Simulation summary

MgHfNi4 [F-43m], neutral Hf-on-Mg antisite, 24-atom cell, from the pure elements | DFT (LDA) (remark: doubtful: it includes the strain energy of another functional's geometry) | formation energy: -0.5 eV
Nb2Mo3 [P4/mmm], neutral Mo vacancy (site 2 of 4), 40-atom cell, Mo-rich | DFT-PBEsol | formation energy: 3.1 eV
orthorhombic LaYRu2Zn [No. 44], Ru_La^×, 30-atom simulation cell, with respect to the elemental phases | DFT-PBEsol | formation energy: 2.8 eV
rhombohedral MgRh2BiO6 [No. 146], V_O^× (3-fold site), 40-atom simulation cell, with respect to the elemental phases | DFT (LDA) (remark: doubtful: it includes the strain energy of another functional's geometry) | formation energy: 3.8 eV
monoclinic Au3GaAl2 [No. 11], Ga_Al^× (8-fold site), 24-atom simulation cell, with respect to the elemental phases | DFT-PBEsol | formation energy: 0.4 eV
Sr2Rh3Pt [R-3m], neutral Rh vacancy, 24-atom cell, from the pure elements | r²SCAN+D3(BJ)-ATM | formation energy: 1.3 eV
rhombohedral BaCu3S3 [No. 148], V_S^×, 28-atom simulation cell, with respect to the elemental phases | DFT-PBEsol | formation energy: 1.7 eV
orthorhombic Y4Zn3Al [No. 47], V_Y^× (next to 2 Al and 6 Zn), 32-atom simulation cell, with respect to the elemental phases | DFT-r2SCAN (remark: doubtful: the cell, or its vacuum, may be too small for this result) | formation energy: 1.7 eV
Ba2MgUO6 [Fm-3m], neutral Mg-on-U antisite, 40-atom cell, from the pure elements | DFT-PBEsol | formation energy: 11.7 eV
rhombohedral Sr2Pd3Ge [No. 166], Ge_Pd^×, 24-atom simulation cell, with respect to the elemental phases | DFT-r2SCAN | formation energy: 0.7 eV
tetragonal VCuAl [No. 107], neutral vanadium-on-aluminum antisite defect, 27-atom simulation cell, with respect to the elemental phases | PET-OMat-S (machine-learned potential) | formation energy: 0.6 eV
Sr2MgAu4Ge3 [P-4m2], neutral Au vacancy (site 3 of 3), 30-atom cell, from the pure elements | MACE-MPA-0 (machine-learned potential) | formation energy: 1.4 eV
tetragonal Ga2SbBi [No. 115], V_Bi^×, 32-atom simulation cell, with respect to the elemental phases | DFT-HSE06 (remark: doubtful: it includes the strain energy of another functional's geometry) | formation energy: 2.9 eV
orthorhombic W2B3 [No. 44], V_W^× (10-fold site), 25-atom cell, B-rich growth conditions | DFT-HSE06 (remark: doubtful: it includes the strain energy of another functional's geometry) | formation energy: 1.6 eV
tetragonal CrMn5Fe2 [No. 139], V_Cr^×, 32-atom simulation cell, with respect to the elemental phases | DFT-PBEsol (remark: doubtful) | formation energy: 2.1 eV
monoclinic Zn4HfSnO8 [No. 10], O_i^×, 28-atom simulation cell, with respect to the elemental phases | DFT-r2SCAN | formation energy: 1.4 eV